Calculated properties

At the r²SCAN+rVV10 level, bis(ethylcyclopentadienyl)ruthenium adsorbed on a full inhibitor layer of butylphosphonic acid (bound by BuPO3H2 + OH* → PC4H10O3* + H2O; 0.7 per nm²) on methylated a-SiO2 (SiOCH model) with 2.8 Si-CH3 and 1.4 OH per nm² (1.45 nm² periodic slab model) (remark: one patch of a glass that a learned potential made; the slab may have a lower form) shows a closest approach of the molecule's Ru to any inhibitor H atom of 2.64 Å, a height of the precursor's Ru relative to the undisturbed layer's topmost non-H atom of 2.4 Å and a net QTAIM (Bader) charge of the adsorbed species of 0.05 e.
According to r²SCAN+rVV10, bis(cyclopentadienyl)ruthenium adsorbed on a full inhibitor layer of pyridine (bound by pyridine → C5H4N* + ½ H2; 4.7 per nm²) on clean Cu(111) (1.48 nm² periodic slab model) has a closest approach of the molecule's Ru to any inhibitor H atom of 3.08 Å, a height of the precursor's Ru relative to the undisturbed layer's topmost non-H atom of 3.4 Å and a net QTAIM (Bader) charge of the adsorbed species of 0.01 e.
According to r²SCAN+rVV10, bis(ethylcyclopentadienyl)ruthenium adsorbed on a full inhibitor layer of pyrrole (bound by pyrrole → C4H4N* + ½ H2; 3.9 per nm²) on clean TiN(100) surface (1.78 nm² periodic slab model) (remark: the inhibitors move aside, over an unknown barrier) has a closest approach of the molecule's Ru to any inhibitor H atom of 3.02 Å, a height of the precursor's Ru relative to the undisturbed layer's topmost non-H atom of 1.7 Å and a net QTAIM (Bader) charge of the adsorbed species of 0.04 e.